{"formula": "Sn₃Si₂", "sg": "R3m, no. 160", "xc": "PET-OMAD-S (machine-learned potential)", "elastic stiffness constant C44 [GPa]": 21.27, "highest Gamma-point phonon wavenumber of the calculated cell [1/cm]": 429.8, "Poisson's ratio (Hill)": 0.301, "hardness (Vickers, empirical estimate) [GPa]": 3.671, "polycrystalline P-wave velocity [km s⁻¹]": 4.203, "transverse wave speed c_T in a polycrystalline solid [km s⁻¹]": 2.244}
{"formula": "MoW3O12", "sg": "Cm", "xc": "rev-vdW-DF2", "remark": "doubtful", "orientationally averaged effective hole mass (harmonic average) [m0]": 1.764}
{"formula": "ε-Fe₅Al₈", "case": "Bi_Fe (13-fold site), 1/10 substitution", "xc": "PBEsol+DMFT", "largest paramagnetic-state d-shell local moment at long times [μ_B]": 1.318, "largest instantaneous d-shell magnetic moment [μ_B]": 2.077}
{"formula": "BaScCuSe₃", "sg": "Cmcm, no. 63", "xc": "MACE-MPA-0 (machine-learned potential)", "incompressibility [GPa]": 46}
{"formula": "(101̄1) PrAl₂Si₂ surface", "sg": "P3̄m1, no. 164", "case": "12.7 Å thin film", "xc": "DFT-PBEsol", "average nearest-neighbour interatomic distance [Å]": 2.561, "extent of the slab's atomic coordinates along the surface normal [Å]": 10.57, "minimum nearest-neighbour distance [Å]": 2.414}
{"formula": "(101) RhCu₂Al₃ surface", "sg": "P4/mmm, no. 123", "case": "11.4 Å thin film", "xc": "TM", "E_vac − E_F [eV]": 4.38}
{"formula": "(001) Hf₂TiO₆ surface", "sg": "P4₂/mnm, no. 136", "case": "9.4 Å thin film", "xc": "DFT-PBEsol", "ionisation energy [eV]": 5.34}
{"formula": "W₃MoSe₃Te₅", "sg": "P3m1, no. 156", "case": "Bi_W (next to 6 Se), 1/9 substitution", "xc": "DFT (LDA)", "remark": "doubtful: it includes the strain energy of another functional's geometry", "substitution energy [eV]": 3.15}
{"formula": "Mg2SiO4", "sg": "P-3m1", "case": "Rh substituting for Mg (site 1 of 2), 1 in 12", "xc": "MS2", "net spin magnetic moment per cell [μ_B]": 1, "maximum local spin moment [μ_B]": 0.882}
{"formula": "BiSb₂GaTe₆", "sg": "P1, no. 1", "case": "v_Te[0] (next to 2 Ga), 30-site supercell", "xc": "r2SCAN0", "calculated largest energy gap near the Fermi level [eV]": 1.128, "calculated HOMO-LUMO gap [eV]": 1.128}
{"formula": "Hf₂CSb", "sg": "P6₃/mmc, no. 194", "case": "v_Hf[0], 32-atom supercell, elemental reference states", "xc": "rev-vdW-DF2", "remark": "doubtful: it includes the strain energy of another functional's geometry", "defect formation enthalpy ΔH_f [eV]": 3.82}
{"formula": "Mg₃Cd₃Zn₂Se₈", "sg": "P4̄, no. 81", "case": "v_Mg[0] (site 2 of 2), 32-atom supercell, elemental reference states", "xc": "PET-OMat-S (machine-learned potential)", "defect formation enthalpy ΔH_f [eV]": 4.44}
{"formula": "MoCo₅", "sg": "P6̄2m, no. 189", "xc": "MACE-MPA-0 (machine-learned potential)", "elastic stiffness constant C44 [GPa]": 84.25, "Poisson's ratio (Hill)": 0.301, "polycrystalline P-wave velocity [km s⁻¹]": 6.014, "transverse wave speed c_T in a polycrystalline solid [km s⁻¹]": 3.210, "Θ_D (elastic) [K]": 473.8}
{"formula": "Zr₄N₃", "sg": "Cmmm, no. 65", "xc": "LAK", "average DOS within approximately ±0.4 eV of the Fermi level [states/eV per atom]": 0.380}
{"formula": "Nb₁₃W₃", "sg": "Amm2, no. 38", "case": "v_Nb[0] (site 3 of 7), 32-site supercell", "xc": "hybrid DFT (HSE06)", "average DOS within approximately ±0.4 eV of the Fermi level [states/eV per atom]": 0.921}
{"formula": "BaAl2O4", "sg": "C2", "xc": "DFT-PBEsol", "mean Ba–neighbor distance (5 nearest neighbors) [Å]": 2.854}
{"formula": "Rh3Ni", "sg": "Pm-3m", "case": "Ag substituting for Ni, 1 in 8", "xc": "DFT-PBEsol", "average DOS within approximately ±0.4 eV of the Fermi level [states/eV per atom]": 1.469, "degree of spin polarisation around E_F [%]": -8.05, "maximum local spin moment [μ_B]": 0.853}
{"formula": "YNi4In", "sg": "F-43m", "xc": "hybrid DFT (HSE06)", "average DOS within approximately ±0.4 eV of the Fermi level [states/eV per atom]": 0.496}
{"formula": "Nb5Ge", "sg": "Cmmm", "case": "(010) surface, 6.8 Å film", "xc": "DFT-PBEsol", "average DOS within approximately ±0.2 eV of the Fermi level [states/eV per atom]": 1.087}
{"formula": "Ta₄Pt₄AlIn₃", "sg": "P4̄3m, no. 215", "xc": "TASK", "average electron effective mass [m0]": 0.26}
{"formula": "TiSnSe₄", "sg": "P2/c, no. 13", "case": "two-dimensional structure, 2-layer stack", "xc": "r2SCAN+D3(BJ)", "cleavage energy [J/m²]": 0.35}
{"formula": "Zr₇ScPb₈", "sg": "Cm, no. 8", "xc": "hybrid DFT (HSE06)", "average DOS within approximately ±0.4 eV of the Fermi level [states/eV per atom]": 0.357}
{"formula": "(110) Ba₂CdP₂ surface", "sg": "Cmc2₁, no. 36", "case": "12.9 Å thin film", "xc": "DFT-PBEsol", "ionisation energy [eV]": 2.61}
{"formula": "Ti₂MnIr₂NiAl₂", "sg": "P4̄m2, no. 115", "case": "Ru_Ir (site 1 of 2), 1/8 substitution", "xc": "mBEEF", "average DOS within approximately ±0.4 eV of the Fermi level [states/eV per atom]": 0.431}